With PBE0-D3(BJ) on r²SCAN+rVV10 geometries, we obtain for one Ne atom in standard-density a-SiO2 network prepared by the bond-switch technique (remark: the same calculation in r2SCAN+rVV10 missed its lab check on average over such films; the glass is a bond-switching model; in some cells the top is approximate, as no saddle converged) a barrier to permeation (highest point of the easiest path through the glass, relative to the free gas, median over 5 cells) of 0.26 eV and a barrier to diffusion (highest point of the easiest path through the glass, relative to the lowest site, median over 5 cells) of 0.32 eV.
With r²SCAN+rVV10, we obtain for one H2O molecule in amorphous silicon oxycarbide with 9% C and no H (modelled as Si42C10O64) (remark: not checked against measurements; the glass is a bond-switching model; for the intact gas, which may also react with the glass; in some cells the gas only turns or shifts at the saddle, or the top is approximate, as no saddle converged) a barrier to permeation (highest point of the easiest path through the glass, relative to the free gas, median over 5 cells) of -0.01 eV, a barrier to permeation with zero-point energy (highest point of the easiest path through the glass, relative to the free gas, median over 5 cells) of 0.08 eV, a barrier to diffusion (highest point of the easiest path through the glass, relative to the lowest site, median over 5 cells) of 0.84 eV and a barrier to diffusion with zero-point energy (highest point of the easiest path through the glass, relative to the lowest site, median over 5 cells) of 0.81 eV.
Calculations on one H2O molecule in organosilicate glass (SiCOH) with 25% of the bridging O atoms replaced by CH2 (Si32C16O48H32 supercell) (at one cell's bottleneck, in a ring of 9 Si, 1 C and 8 O atoms, centred 2.16 Å from the nearest atom of the undisturbed glass, closest contact H to O 1.68 Å) with PBE0-D3(BJ) on r²SCAN+rVV10 geometries (remark: not checked against measurements; the glass is a bond-switching model) yield a barrier to permeation (highest point of the easiest path through the glass, relative to the free gas) of 0.39 eV and a barrier to diffusion (highest point of the easiest path through the glass, relative to the lowest site) of 0.88 eV.
With PBE0-D3(BJ) on r²SCAN+rVV10 geometries, we obtain for one Xe atom in organosilica glass (SiCOH) with Si:CH3 = 3:1 (model composition Si30C10O55H30) (at one cell's bottleneck, centred 1.43 Å from the nearest atom of the undisturbed glass, closest contact Xe to H 2.93 Å) (remark: not checked against measurements; the glass is a bond-switching model; the top is approximate, as no saddle converged) a barrier to permeation (highest point of the easiest path through the glass, relative to the free gas) of 0.16 eV and a barrier to diffusion (highest point of the easiest path through the glass, relative to the lowest site) of 0.45 eV.
With r²SCAN on r²SCAN+rVV10 geometries, we obtain for one N2 molecule in hydrogenated amorphous silicon carbonitride (SiCN:H) with 39% H (modelled as Si36N22C28H54) (at one cell's bottleneck, centred 1.94 Å from the nearest atom of the undisturbed glass, closest contact N to H 2.20 Å) (remark: not checked against measurements; the glass is a bond-switching model; a lower path may be missing) a barrier to permeation (highest point of the easiest path through the glass, relative to the free gas) of 0.73 eV and a barrier to diffusion (highest point of the easiest path through the glass, relative to the lowest site) of 0.65 eV.
With r²SCAN on r²SCAN+rVV10 geometries, we obtain for one H2 molecule in OSG network (SiCOH) of composition Si27C18O45H54 with 1.5 silicon atoms per CH3 group (at one cell's bottleneck, centred 2.01 Å from the nearest atom of the undisturbed glass, closest contact H to H 2.38 Å) (remark: not checked against measurements; the glass is a bond-switching model; the top is approximate, as no saddle converged) a barrier to permeation (highest point of the easiest path through the glass, relative to the free gas) of 0.08 eV and a barrier to diffusion (highest point of the easiest path through the glass, relative to the lowest site) of 0.10 eV.
Calculations on one H2O molecule in organosilicate glass (SiCOH) with one methyl group to each Si (modelled as Si22C22O33H66) (at one cell's bottleneck, centred 1.65 Å from the nearest atom of the undisturbed glass, closest contact H to H 2.07 Å) with r²SCAN on r²SCAN+rVV10 geometries (remark: not checked against measurements; the glass is a bond-switching model; a lower path may be missing) yield a barrier to permeation (highest point of the easiest path through the glass, relative to the free gas) of 0.01 eV and a barrier to diffusion (highest point of the easiest path through the glass, relative to the lowest site) of 0.42 eV.
Calculations on one CH4 molecule in amorphous SiOCN with 11% H (modelled as Si40O40N18C10H14) (at one cell's bottleneck, in a ring of 7 Si, 2 N and 5 O atoms, centred 1.83 Å from the nearest atom of the undisturbed glass, closest contact H to O 1.96 Å) with rev-vdW-DF2 on r²SCAN+rVV10 geometries (remark: not checked against measurements; the glass is a bond-switching model) yield a barrier to permeation (highest point of the easiest path through the glass, relative to the free gas) of 3.11 eV and a barrier to diffusion (highest point of the easiest path through the glass, relative to the lowest site) of 3.50 eV.
Calculations on one HF molecule in a-SiBCN (8 at.% H, Si28B24N54C8H10 supercell) (at one cell's bottleneck, centred 2.05 Å from the nearest atom of the undisturbed glass, closest contact H to N 2.08 Å) with r²SCAN+rVV10 (remark: not checked against measurements; the glass is a bond-switching model; for the intact gas, which may also react with the glass; the gas reacts beyond the saddle) yield a barrier to permeation (highest point of the easiest path through the glass, relative to the free gas) of -0.08 eV, a barrier to diffusion (highest point of the easiest path through the glass, relative to the lowest site) of 0.70 eV and a zero-point correction to the barrier to permeation of 0.05 eV.
Calculations on one triplet O2 molecule in P-doped amorphous SiO2 (PSG) with eight Si atoms for every P atom (simulation cell Si32P4O74) (at one cell's bottleneck, in a ring of 9 Si, 1 P and 10 O atoms, centred 2.06 Å from the nearest atom of the undisturbed glass, closest contact O to O 2.51 Å) with r²SCAN on r²SCAN+rVV10 geometries (remark: not checked against measurements; the glass is a bond-switching model; the search can miss sites where the gas takes an electron or reacts) yield a barrier to permeation (highest point of the easiest path through the glass, relative to the free gas) of 0.79 eV and a barrier to diffusion (highest point of the easiest path through the glass, relative to the lowest site) of 0.83 eV.
With PBE0-D3(BJ) on r²SCAN+rVV10 geometries, we obtain for one NH3 molecule in amorphous carbon hydrogenated to 36 at.% H (model composition C96H54) (at one cell's bottleneck, in a ring of 21 C atoms, centred 1.25 Å from the nearest atom of the undisturbed glass, closest contact H to H 1.65 Å) (remark: not checked against measurements; the glass is a bond-switching model; for the intact gas, which may also react with the glass) a barrier to permeation (highest point of the easiest path through the glass, relative to the free gas) of 1.27 eV and a barrier to diffusion (highest point of the easiest path through the glass, relative to the lowest site) of 1.78 eV.
With PBE0-D3(BJ) on r²SCAN+rVV10 geometries, we obtain for one H2O molecule in amorphous Si4O5N2 (remark: not checked against measurements; a learned potential made the glass; for the intact gas, which may also react with the glass; in some cells a lower path may be missing, or the top is approximate, as no saddle converged) a barrier to permeation (highest point of the easiest path through the glass, relative to the free gas, median over 5 cells) of 0.78 eV and a barrier to diffusion (highest point of the easiest path through the glass, relative to the lowest site, median over 5 cells) of 1.36 eV.
With rev-vdW-DF2 on r²SCAN+rVV10 geometries, we obtain for one H2 molecule in non-crystalline TiO2 (at one cell's bottleneck, in a ring of 4 Ti and 4 O atoms, centred 1.83 Å from the nearest atom of the undisturbed glass, closest contact H to O 1.91 Å) (remark: not checked against measurements; a learned potential made the glass; for the intact gas, which may also react with the glass) a barrier to permeation (highest point of the easiest path through the glass, relative to the free gas) of 1.46 eV and a barrier to diffusion (highest point of the easiest path through the glass, relative to the lowest site) of 1.28 eV.
Calculations on one triplet O2 molecule in non-crystalline HfSiO4 (at one cell's bottleneck, in a ring of 1 Hf, 5 Si and 6 O atoms, centred 1.89 Å from the nearest atom of the undisturbed glass, closest contact O to O 2.37 Å) with r²SCAN on r²SCAN+rVV10 geometries (remark: not checked against measurements; a learned potential made the glass; the search can miss sites where the gas takes an electron or reacts) yield a barrier to permeation (highest point of the easiest path through the glass, relative to the free gas) of 1.58 eV and a barrier to diffusion (highest point of the easiest path through the glass, relative to the lowest site) of 1.50 eV.
With r²SCAN on r²SCAN+rVV10 geometries, we obtain for one triplet O2 molecule in a-SiO2 with OH:Si = 1:6 (Si36O75H6 cell) (at one cell's bottleneck, centred 2.37 Å from the nearest atom of the undisturbed glass, closest contact O to O 2.64 Å) (remark: not checked against measurements; the glass is a bond-switching model; the search can miss sites where the gas takes an electron or reacts) a barrier to permeation (highest point of the easiest path through the glass, relative to the free gas) of 0.34 eV and a barrier to diffusion (highest point of the easiest path through the glass, relative to the lowest site) of 0.46 eV.
Calculations on one CH4 molecule in borophosphosilicate glass with three B and two P to 14 Si (modelled as Si28B6P4O75) (at one cell's bottleneck, in a ring of 5 Si, 2 B and 7 O atoms, centred 1.98 Å from the nearest atom of the undisturbed glass, closest contact H to O 2.03 Å) with PBE0-D3(BJ) on r²SCAN+rVV10 geometries (remark: not checked against measurements; the glass is a bond-switching model; bonds of the glass change; counted from a lower form of the glass) yield a barrier to permeation (highest point of the easiest path through the glass, relative to the free gas) of 1.98 eV and a barrier to diffusion (highest point of the easiest path through the glass, relative to the lowest site) of 2.25 eV.